compound & symmetry & system & functional & result \\
\hline
Sn4FeMg & I4/mcm & 119Sn Mössbauer spectrum & r2SCAN & isomer shift at Sn nuclei (CaSnO3 or SnO2 standard) 2.34 mm/s; Sn Mössbauer ΔEQ 0.92 mm/s; Sn-site Vzz -10.8 ×10²¹ V/m²; (Vxx − Vyy)/Vzz at the Sn site 0.43 \\
BiSnPd6 & P4/mmm & 119Sn Mössbauer spectrum & r2SCAN & isomer shift at Sn nuclei (CaSnO3 or SnO2 standard) 1.69 mm/s; Sn Mössbauer ΔEQ 0.16 mm/s; Sn-site Vzz -1.92 ×10²¹ V/m²; (Vxx − Vyy)/Vzz at the Sn site 0.00 \\
Sn2La5 & C2/c & 119Sn Mössbauer spectrum & r2SCAN & isomer shift at Sn nuclei (CaSnO3 or SnO2 standard) 1.88 mm/s; Sn Mössbauer ΔEQ 0.53 mm/s; Sn-site Vzz 5.53 ×10²¹ V/m²; (Vxx − Vyy)/Vzz at the Sn site 0.98 \\
SnRh5YP2 & P4/mmm & 119Sn Mössbauer spectrum & r2SCAN & isomer shift at Sn nuclei (CaSnO3 or SnO2 standard) 1.44 mm/s; Sn Mössbauer ΔEQ -0.04 mm/s; Sn-site Vzz 0.52 ×10²¹ V/m²; (Vxx − Vyy)/Vzz at the Sn site 0.00 \\
Sn2CdBeAs4 & I-42m & 119Sn Mössbauer spectrum & r2SCAN+rVV10 & isomer shift at Sn nuclei (CaSnO3 or SnO2 standard) 1.81 mm/s; Sn Mössbauer ΔEQ 0.03 mm/s; Sn-site Vzz -0.39 ×10²¹ V/m²; (Vxx − Vyy)/Vzz at the Sn site 0.00 \\
BiSnAu2 & Pm & 119Sn Mössbauer spectrum & r2SCAN & isomer shift at Sn nuclei (CaSnO3 or SnO2 standard) 2.67 mm/s; Sn Mössbauer ΔEQ 0.34 mm/s; Sn-site Vzz -3.67 ×10²¹ V/m²; (Vxx − Vyy)/Vzz at the Sn site 0.92 \\
Sn3SrI8 & R-3m & 119Sn Mössbauer spectrum & r2SCAN+rVV10 & isomer shift at Sn nuclei (CaSnO3 or SnO2 standard) 4.06 mm/s; Sn Mössbauer ΔEQ -0.08 mm/s; Sn-site Vzz 0.91 ×10²¹ V/m²; (Vxx − Vyy)/Vzz at the Sn site 0.45 \\
Sn2NaSbBr8 & P2/m & 119Sn Mössbauer spectrum & r2SCAN+rVV10 & isomer shift at Sn nuclei (CaSnO3 or SnO2 standard) 4.13 mm/s; Sn Mössbauer ΔEQ 0.29 mm/s; Sn-site Vzz -3.31 ×10²¹ V/m²; (Vxx − Vyy)/Vzz at the Sn site 0.64 \\
BaSrAgSn & F-43m & 119Sn Mössbauer spectrum & r2SCAN & isomer shift at Sn nuclei (CaSnO3 or SnO2 standard) 2.09 mm/s; Sn Mössbauer ΔEQ 0.00 mm/s \\
CuNiSnS4 & Imma & 119Sn Mössbauer spectrum & r2SCAN & isomer shift at Sn nuclei (CaSnO3 or SnO2 standard) 1.28 mm/s; Sn Mössbauer ΔEQ 0.40 mm/s; Sn-site Vzz -4.79 ×10²¹ V/m²; (Vxx − Vyy)/Vzz at the Sn site 0.05 \\
SnK2HBr5 & Cmc2_1 & 119Sn Mössbauer spectrum & r2SCAN+rVV10 & isomer shift at Sn nuclei (CaSnO3 or SnO2 standard) 4.23 mm/s; Sn Mössbauer ΔEQ 0.60 mm/s; Sn-site Vzz -7.17 ×10²¹ V/m²; (Vxx − Vyy)/Vzz at the Sn site 0.28 \\
SnIn4BiS8 & R3m & 119Sn Mössbauer spectrum & r2SCAN+rVV10 & isomer shift at Sn nuclei (CaSnO3 or SnO2 standard) 3.71 mm/s; Sn Mössbauer ΔEQ 0.29 mm/s; Sn-site Vzz -3.49 ×10²¹ V/m²; (Vxx − Vyy)/Vzz at the Sn site 0.00 \\
Sn2Y4N & I4/mmm & 119Sn Mössbauer spectrum & r2SCAN & isomer shift at Sn nuclei (CaSnO3 or SnO2 standard) 1.73 mm/s; Sn Mössbauer ΔEQ 0.41 mm/s; Sn-site Vzz -5.00 ×10²¹ V/m²; (Vxx − Vyy)/Vzz at the Sn site 0.00 \\
LaIrSn & P-62m & 119Sn Mössbauer spectrum & r2SCAN & isomer shift at Sn nuclei (CaSnO3 or SnO2 standard) 1.76 mm/s; Sn Mössbauer ΔEQ 0.77 mm/s; Sn-site Vzz -9.21 ×10²¹ V/m²; (Vxx − Vyy)/Vzz at the Sn site 0.16 \\
SnAgSrTe3 & P2_1/m & 119Sn Mössbauer spectrum & r2SCAN+rVV10 & isomer shift at Sn nuclei (CaSnO3 or SnO2 standard) 2.92 mm/s; Sn Mössbauer ΔEQ 0.50 mm/s; Sn-site Vzz -5.98 ×10²¹ V/m²; (Vxx − Vyy)/Vzz at the Sn site 0.19 \\
Sn2Ag8Mg & Immm & 119Sn Mössbauer spectrum & r2SCAN & isomer shift at Sn nuclei (CaSnO3 or SnO2 standard) 2.29 mm/s; Sn Mössbauer ΔEQ 0.47 mm/s; Sn-site Vzz -5.63 ×10²¹ V/m²; (Vxx − Vyy)/Vzz at the Sn site 0.31 \\